Computed values

r2SCAN on HSE06 geometries gives Na on Al's site in alpha-Al2O3 [R-3c] (charge 0, spin 1, about C1 symmetry, nucleus: Al with 6 O at 1.81 to 2.02 Å, 1.88 Å from the atom with the most spin, mean of 2 alike) (remark: the isotropic part lacks core polarization) an isotropic ²⁷Al hyperfine coupling a of -10.9 MHz and an axial ²⁷Al hyperfine coupling b (A∥ = a + 2b) of 0.35 MHz.

DD-PBE0 on HSE06 geometries gives the complex formed by a Zr dopant on an Al site and a Ca dopant on an Al site in wurtzite aluminium nitride [P63mc, hexagonal] (charge +1, spin 1/2, about C1 symmetry, nucleus: Al with 4 N at 1.86 to 1.94 Å, 1.94 Å from the atom with the most spin) (remark: the isotropic part lacks core polarization) an isotropic ²⁷Al hyperfine coupling a of -20.4 MHz and an axial ²⁷Al hyperfine coupling b (A∥ = a + 2b) of 0.89 MHz.

PBEsol on HSE06 geometries predicts that Al on Si's site next to a vacancy of C in 3C-SiC [F-43m] (3C polytype, charge 0, spin 1/2, about Cs symmetry, nucleus: Al with 3 C at 1.96 to 1.97 Å, part of the defect, 3.1 Å from the atom with the most spin) (remark: another electronic state than HSE06's; the isotropic part lacks core polarization) has an isotropic ²⁷Al hyperfine coupling a of -0.64 MHz and an axial ²⁷Al hyperfine coupling b (A∥ = a + 2b) of -0.24 MHz.